DFT results

| Crystal | Method | Remark | Formation energy (against CH4(g), H2O(g) and H2(g)) [eV] |
|---|---|---|---|
| cyclo[C(C(CH)(CH3))CCHC(CH3)(O)CHCH] adsorbed on Ru(10-11) | r²SCAN+rVV10//rev-vdW-DF2 | the same calculation in rev-vdW-DF2 missed its lab check | 8.14 |